We ran GGA-PBE on B2 FeRh (remark: without LO-TO splitting) and found that its top optical phonon is 184 cm⁻¹.
We ran r²SCAN on VNi3Si4 (Pm) (remark: doubtful: it includes the strain energy of another functional's geometry) and found that its energy of formation is -0.36 eV per atom.
When an atomically thin sheet of MoSe2 (uniaxial strain of +1.2% in the sheet plane, transverse to the shortest primitive vector) is calculated with PET-OMat-S (machine-learned potential) (remark: without LO-TO splitting), the top optical phonon is 345 cm⁻¹.
When ordered HgSe0.5Te0.5 (P-4m2) (under +5.4% shear between [110] and [001]) is calculated with GGA-PBE, the lowest optical phonon at the zone centre (negative if imaginary) is 16.34 cm⁻¹.